First-principles data

When Pm-3m TiRe(111) on Fm-3m Cu(111) is calculated with r²SCAN+rVV10, the work of separation is 3.70 J/m², the shortest distance across is 2.37 Å and the contact potential is -0.517 eV. We ran r²SCAN+rVV10 on the NiGe (101)/Ag3AsS3 (11-20) interface (remark: this method failed a lab check: work of separation) and found that its work of separation is 1.56 J/m². We ran r²SCAN+rVV10 on the InN (11-20)/LiAlSi (110) interface and found that its work of separation is 1.78 J/m², its shortest distance across is 1.76 Å and its interface dipole is 0.737 eV. We ran r²SCAN+rVV10 on the GeSe (100)/MoSe2 (0001) interface, fit 2 and found that its work of separation is 0.398 J/m², its shortest distance across is 3.42 Å and its interface dipole is -0.0202 eV. When the YGe3 (001)/InSe (0001) [P6_3/mmc] interface is calculated with r²SCAN+rVV10 (remark: this method failed a lab check: work of separation), the work of separation is 0.447 J/m². When the CoS2 (100)/TiAl (001) interface is calculated with r²SCAN+rVV10, the work of separation is 4.23 J/m², the shortest distance across is 2.33 Å and the contact potential is 0.211 eV. We ran r²SCAN+rVV10 on the GaAs (110)/InGaP2 (100) [zincblende (110)] interface and found that its work of separation is 1.82 J/m², its shortest distance across is 2.35 Å and its interface dipole is -0.180 eV. We ran r²SCAN+rVV10 on the TaMoN (001)/FePt (001) interface and found that its work of separation is 2.76 J/m², its shortest distance across is 1.97 Å and its contact potential is -1.81 eV. When P6/mmm HfB2(0001) on Cmcm CaSO4(001) is calculated with r²SCAN+rVV10 (remark: this method failed a lab check: work of separation), the work of separation is 0.750 J/m². We ran r²SCAN+rVV10 on the trigonal Pr2O3 (0001)/Ca4As2O (001) interface and found that its work of separation is 0.934 J/m², its shortest distance across is 2.24 Å and its interface dipole is 0.205 eV. We ran r²SCAN+rVV10 on the Na (100)/Co2FeAl (110) interface, fit 3 and found that its work of separation is 1.31 J/m², its shortest distance across is 2.81 Å and its contact potential is -2.19 eV. When the Ca3AsN (100)/tetragonal BaTiO3 (110) interface is calculated with r²SCAN+rVV10, the work of separation is 1.24 J/m², the shortest distance across is 2.22 Å and the interface dipole is -1.26 eV.